Calculated properties

Crystal  System  Method  Remark  Result
(0001)-oriented β-Si₃N₄ with 6.0 OH and 6.0 NH surface species per nm²  band of the Si-O stretch of OH bonded to Si (mixed with the antisymmetric Si-N stretch of NH bonded to two Si; motion of the slab's own bonds; 15 modes per cell), 1.5 nm² supercell  GGA-PBEsol  not checked against measurements  infrared intensity (per cell, field normal to the surface) 270 km/mol
anatase-type TiO₂ with Zr occupying 1 of the Ti sites in 8 formula units  relaxed to zero stress, P4̄2m symmetry  GGA-PBEsol  not checked against measurements  lowest zone-center optical phonon (24-atom cell, no LO-TO splitting) 57 cm-1; highest zone-center optical phonon (24-atom cell, no LO-TO splitting) 830 cm-1